Calculated properties

- MgZnSn2O6 in R3, on the lattice of CdZnSn2O6: r2SCAN meta-GGA CBM effective mass 0.25 m₀
- AuAg₃Sn₄ in Pmma: r2SCAN meta-GGA ρ 8.938 g cm⁻³, average nearest-neighbor distance 2.835 Å, a-axis length 5.579 Å, cell length b 4.436 Å, c lattice constant 14.94 Å, average distance from the Ag site to its 8 nearest neighbors 2.864 Å
- PbHg₂SeTe₂ in Imm2: r2SCAN meta-GGA formation enthalpy -0.23 eV atom⁻¹
- PdNi₂ in C2/c: DFT (PBEsol) shortest Ni–X distance (X in the first shell) 2.501 Å, longest Ni bond length in the first coordination shell 2.643 Å
- MgGeN2 in R3m: DFT-LDA formation enthalpy -0.66 eV atom⁻¹
- wurtzite ZnO in P63mc, +0.75% uniaxial strain along [11-20]: DFT (PBEsol) calculated smallest valence-to-conduction band gap at the same k-point 0.694 eV; vs measured: unstrained ZnO (wurtzite, P63mc): band gap 3.37 eV
- WSi₃C₄ in P3m1, biaxial ε∥ = +0.75%, (0001) plane: DFT (PBE) calculated VBM–CBM gap 0.00 eV
- MnS in P6₃/mmc, under 2.5 GPa: r2SCAN meta-GGA largest atomic spin magnetic moment 3.658 Bohr magnetons; vs measured: MnS (α, Fm-3m) at ambient pressure: ordered moment 5 μB (for Mn, 4.2 K)
- FeI₂, 2D slab, strained +1% along both in-plane axes: DFT (PBE) (remark: not the ground state) magnetic moment per atom 1.33 μB per atom
- WNb3S7Se in P3m1, +1% biaxial strain in the (0001) plane, other dimensions held: revTPSS calculated VBM–CBM gap 0.00 eV
- In3GaS6 in R3, +1.5% uniaxial strain along [11-20]: HSE06@PBE (remark: doubtful: the step to a band edge, which was taken from another method's bands, may not hold here) calculated VBM–CBM gap 0.96 eV
- KF in Fm-3m, +2% uniaxial strain along [001], other dimensions held: revPBE+D3(BJ) ΔE vs. the undeformed cell 1.533 meV per atom, uniaxial tensile stress (negative in compression) 1.254 GPa
- PtNi₅Ge₂Si₄ in Pm, biaxial ε∥ = +1.5%, (010) plane: DFT (PBEsol) a-axis length 5.786 Å, cell length b 3.240 Å, c lattice constant 7.996 Å, ρ 8.287 g cm⁻³, average nearest-neighbor distance 2.365 Å, shortest Si–X distance (X in the first shell) 2.307 Å
- Ga₃ScO₆ in Cm, biaxial ε∥ = -1.2%, (001) plane: DFT (PBEsol) atomic volume 11.0 Å3/atom
- sphalerite ZnTe: r2SCANh calculated VBM–CBM gap 2.46 eV; vs measured: band gap 2.3 eV (bulk)
- LuTiAl₂O₆ in P4/mmm: DFT (PBEsol) magnetic moment per atom 0.10 μB per atom
- LaAlO₃ in P3m1: DFT-LDA calculated VBM–CBM gap 2.32 eV; vs measured: LaAlO3 (amorphous): band gap 5.6 eV
- Ca₃SeTe₂ in P6̄m2: PBEsol+D3(BJ) formation enthalpy -1.73 eV atom⁻¹
- Cu₃In₅Sn₃Sb in Amm2: DFT (PBEsol) a-axis length 4.491 Å, cell length b 9.299 Å, c lattice constant 13.38 Å, ρ 7.387 g cm⁻³, average nearest-neighbor distance 2.730 Å, shortest In–X distance (X in the first shell) 2.666 Å
- In₂GaP₂As in P3m1: DFT-LDA formation enthalpy -0.22 eV atom⁻¹
- Nb₂O₅ in Cmmm, uniaxial [100] strain of -1.2%: DFT (PBE) ΔE vs. the undeformed cell 1.366 meV per atom, uniaxial tensile stress (negative in compression) -2.587 GPa
- ordered Ge₀.₅Si₀.₅O₂ in I4̄, biaxial ε∥ = -1.2%, (110) plane: PET-OMat-S (machine-learned potential) atomic volume 15.7 Å3/atom
- Bi2PbSnO6 in R-3: DFT (PBE) bulk modulus B0 61 GPa
- hexagonal perovskite CsMgCl₃, biaxial ε∥ = -0.5%, (0001) plane: PET-MAD-S 1.6+D3(BJ) (machine-learned potential) ΔE vs. the undeformed cell 0.199 meV per atom, mean in-plane stress σ∥ (positive = tensile) -0.237 GPa